At the r²SCAN+rVV10 level, one Al atom on free-standing monolayer h-BN with a four-atom hole (one B and its three neighbours) (remark: this method missed its lab check) shows a binding energy (at its deepest site, against the free atom, positive if bound) of 1.37 eV, an energy relative to the free atom (at the transition state for passing through) of 0.23 eV, an energy relative to bulk Al (at its deepest site) of 2.36 eV, an energy relative to bulk Al (at the transition state for passing through) of 3.96 eV, an energy relative to an adatom on the pristine sheet (at its deepest site) of -1.07 eV and an energy relative to an adatom on the pristine sheet (at the transition state for passing through) of 0.53 eV.
According to r²SCAN+rVV10, one Li atom on free-standing pristine monolayer h-BN, at 4% biaxial tension (remark: this method missed its lab check) has a binding energy (at its deepest site, against the free atom, positive if bound) of 0.16 eV, an energy relative to the free atom (at the transition state for passing through) of 4.89 eV, an energy relative to bulk Li (at its deepest site) of 1.47 eV and an energy relative to bulk Li (at the transition state for passing through) of 6.52 eV.
According to r²SCAN+rVV10, single Cr adatom on a free-standing pristine GaSe monolayer (remark: this method missed its lab check) has a binding energy (at its deepest site, against the free atom, positive if bound) of 1.25 eV, an energy relative to the free atom (at the transition state for passing through) of -0.22 eV, an energy relative to bulk Cr (at its deepest site) of 2.49 eV and an energy relative to bulk Cr (at the transition state for passing through) of 3.53 eV.
According to rev-vdW-DF2 on r²SCAN+rVV10 geometries, single Al adatom on a free-standing pristine GaS monolayer (remark: the same calculation in r2SCAN+rVV10 missed its lab check) has a binding energy (at its deepest site, against the free atom, positive if bound) of 1.00 eV and an energy relative to the free atom (at the transition state for passing through) of 0.62 eV.
At the PBEsol on rescaled r²SCAN geometries level, the pair of off-center substitutional C atoms on Ni sites in nickel monoaluminide (Pm-3m) (structure type CsCl, 108 sites per supercell, solutes 3.18 Å apart and their lattice sites 2.86 Å apart, 1 host neighbour in common, coordination of each C: 1 Ni, 4 Al) (remark: not checked against measurements; the lone C has another site of nearly the same energy; may include binding to the vacancy beside C) shows a binding energy (positive if they attract) of 0.245 eV.
At the HSE06+rVV10 on r²SCAN+rVV10 geometries level, one Ti atom on free-standing monolayer h-BN with a single B vacancy, at 2% biaxial tension (remark: the same calculation in r2SCAN+rVV10 missed its lab check) shows a binding energy (at its deepest site, against the free atom, positive if bound) of 11.68 eV, an energy relative to the free atom (at the transition state for passing through) of -10.72 eV, an energy relative to an adatom on the pristine sheet (at its deepest site) of -10.89 eV and an energy relative to an adatom on the pristine sheet (at the transition state for passing through) of -9.92 eV.
According to rev-vdW-DF2 on r²SCAN+rVV10 geometries, Pt single atom + V_Se(top) in free-standing InSe monolayer (remark: the same calculation in r2SCAN+rVV10 missed its lab check) has a binding energy (at its deepest site, against the free atom, positive if bound) of 6.73 eV and an energy relative to the free atom (at the transition state for passing through) of -3.83 eV.
At the PBEsol on rescaled r²SCAN geometries level, the Mn-O pair (Mn on Al's site and interstitial O) in Al (Fm-3m) (108-site supercell, 2.06 Å apart, sharing no host neighbours, O beside 3 Al) (remark: not checked against measurements; takes r2SCAN's k-mesh correction, which is too large for this functional) shows a binding energy (positive if they attract) of -0.391 eV.
According to r²SCAN+rVV10, Ca adatom on free-standing graphene with a divacancy (remark: this method missed its lab check) has a binding energy (at its deepest site, against the free atom, positive if bound) of 3.34 eV, an energy relative to the free atom (at the transition state for passing through) of -0.22 eV, an energy relative to bulk Ca (at its deepest site) of -1.11 eV, an energy relative to bulk Ca (at the transition state for passing through) of 2.01 eV, an energy relative to an adatom on the pristine sheet (at its deepest site) of -2.15 eV and an energy relative to an adatom on the pristine sheet (at the transition state for passing through) of 0.97 eV.
According to HSE06+rVV10 on r²SCAN+rVV10 geometries, single Ir atom on freestanding graphene containing a V6 pore (one missing hexagon) (remark: the same calculation in r2SCAN+rVV10 missed its lab check) has a binding energy (at its deepest site, against the free atom, positive if bound) of 8.22 eV and an energy relative to an adatom on the pristine sheet (at its deepest site) of -7.05 eV.
At the RPBE on rev-vdW-DF2 geometries level, Li single atom on pristine 1H-phase NbS2 monolayer, free-standing (remark: the same calculation in r2SCAN+rVV10 missed its lab check) shows a binding energy (at its deepest site, against the free atom, positive if bound) of 3.43 eV and an energy relative to the free atom (at the transition state for passing through) of 0.83 eV.
According to r²SCAN+rVV10, one Pd atom on free-standing monolayer 1T-PtSe2 with two Se vacancies, one in each face and as close as they can be (remark: this method missed its lab check) has a binding energy (at its deepest site, against the free atom, positive if bound) of 4.83 eV, an energy relative to the free atom (at the transition state for passing through) of -2.99 eV, an energy relative to bulk Pd (at its deepest site) of -0.39 eV, an energy relative to bulk Pd (at the transition state for passing through) of 1.45 eV, an energy relative to an adatom on the pristine sheet (at its deepest site) of -2.12 eV and an energy relative to an adatom on the pristine sheet (at the transition state for passing through) of -0.28 eV.
At the r²SCAN+rVV10 level, one Ta atom on free-standing monolayer h-BN with a four-atom hole (one N and its three neighbours) (remark: this method missed its lab check) shows a binding energy (at its deepest site, against the free atom, positive if bound) of 14.38 eV, an energy relative to bulk Ta (at its deepest site) of -6.07 eV and an energy relative to an adatom on the pristine sheet (at its deepest site) of -13.57 eV.
According to RPBE on r²SCAN+rVV10 geometries, a single Ga adatom on suspended graphene with a tetravacancy made by removing one C atom and its three neighbours, each of its 6 edge atoms terminated by one H (remark: the same calculation in r2SCAN+rVV10 missed its lab check) has a binding energy (at its deepest site, against the free atom, positive if bound) of 1.32 eV, an energy relative to the free atom (at the transition state for passing through) of 0.22 eV, an energy relative to an adatom on the pristine sheet (at its deepest site) of -0.84 eV and an energy relative to an adatom on the pristine sheet (at the transition state for passing through) of 0.70 eV.
At the rev-vdW-DF2 on r²SCAN+rVV10 geometries level, one Pb atom on free-standing graphene with a divacancy whose 4 rim atoms are replaced by N (remark: the same calculation in r2SCAN+rVV10 missed its lab check) shows a binding energy (at its deepest site, against the free atom, positive if bound) of 4.65 eV, an energy relative to the free atom (at the transition state for passing through) of 0.07 eV, an energy relative to an adatom on the pristine sheet (at its deepest site) of -4.18 eV and an energy relative to an adatom on the pristine sheet (at the transition state for passing through) of 0.54 eV.
At the HSE06+rVV10 on r²SCAN+rVV10 geometries level, one Zn atom on free-standing monolayer 1H-WS2 with O in place of one S of the upper face (remark: the same calculation in r2SCAN+rVV10 missed its lab check) shows a binding energy (at its deepest site, against the free atom, positive if bound) of 0.30 eV, an energy relative to the free atom (at the transition state for passing through) of 5.87 eV, an energy relative to an adatom on the pristine sheet (at its deepest site) of -0.11 eV and an energy relative to an adatom on the pristine sheet (at the transition state for passing through) of 6.06 eV.
According to r²SCAN+rVV10, Rh (single atom) / free-standing 1L h-BN with one V_B (remark: this method missed its lab check) has a binding energy (at its deepest site, against the free atom, positive if bound) of 8.48 eV, an energy relative to the free atom (at the transition state for passing through) of -5.92 eV, an energy relative to bulk Rh (at its deepest site) of -2.69 eV, an energy relative to bulk Rh (at the transition state for passing through) of -0.13 eV, an energy relative to an adatom on the pristine sheet (at its deepest site) of -7.48 eV and an energy relative to an adatom on the pristine sheet (at the transition state for passing through) of -4.91 eV.
According to DFT-r2SCAN, the Si-Cl pair (Si on Cu's site and Cl on Cu's site) in Cu (Fm-3m) (108-site supercell, 3.75 Å apart, on lattice sites 3.57 Å apart, sharing 4 host neighbours) (remark: this method missed its lab check on indium's pairs in Cu and Ag) has a binding energy (positive if they attract) of 0.078 eV.
According to RPBE on r²SCAN+rVV10 geometries, Mg single atom + 2 V_Se2 (adjacent columns) in free-standing 1H-MoSe2 monolayer (remark: the same calculation in r2SCAN+rVV10 missed its lab check) has a binding energy (at its deepest site, against the free atom, positive if bound) of 1.66 eV, an energy relative to the free atom (at the transition state for passing through) of -0.73 eV, an energy relative to an adatom on the pristine sheet (at its deepest site) of -1.64 eV and an energy relative to an adatom on the pristine sheet (at the transition state for passing through) of -0.72 eV.
At the RPBE on r²SCAN+rVV10 geometries level, one Sc atom on free-standing graphene with a six-atom hole (one ring) (remark: the same calculation in r2SCAN+rVV10 missed its lab check) shows a binding energy (at its deepest site, against the free atom, positive if bound) of 8.93 eV and an energy relative to an adatom on the pristine sheet (at its deepest site) of -8.08 eV.
According to HSE06+rVV10 on r²SCAN+rVV10 geometries, Sb adatom on free-standing 1H-MoS2 monolayer with a MoS_3 vacancy cut from the upper face, one Mo removed with three of its S neighbours (remark: the same calculation in r2SCAN+rVV10 missed its lab check) has a binding energy (at its deepest site, against the free atom, positive if bound) of 2.98 eV, an energy relative to the free atom (at the transition state for passing through) of -1.79 eV, an energy relative to an adatom on the pristine sheet (at its deepest site) of -2.68 eV and an energy relative to an adatom on the pristine sheet (at the transition state for passing through) of -1.49 eV.
At the RPBE on r²SCAN+rVV10 geometries level, K adatom on free-standing graphene with a hexavacancy (one six-membered ring missing) whose 6 rim atoms are replaced by N (remark: the same calculation in r2SCAN+rVV10 missed its lab check) shows a binding energy (at its deepest site, against the free atom, positive if bound) of 4.10 eV and an energy relative to an adatom on the pristine sheet (at its deepest site) of -3.21 eV.
According to RPBE on rev-vdW-DF2 geometries, one Cs atom on substrate-free monolayer 1H-TaS2 with one vacant Ta site (remark: the same calculation in r2SCAN+rVV10 missed its lab check) has a binding energy (at its deepest site, against the free atom, positive if bound) of 3.29 eV, an energy relative to the free atom (at the transition state for passing through) of 2.05 eV, an energy relative to an adatom on the pristine sheet (at its deepest site) of -0.16 eV and an energy relative to an adatom on the pristine sheet (at the transition state for passing through) of 5.18 eV.
According to r²SCAN+rVV10, single Zr adatom on a free-standing pristine GaS monolayer (remark: this method missed its lab check; the atom pulls one of the sheet's from its place; a lower state that displaces an atom of the sheet isn't counted) has a binding energy (at its deepest site, against the free atom, positive if bound) of 3.01 eV and an energy relative to bulk Zr (at its deepest site) of 2.95 eV.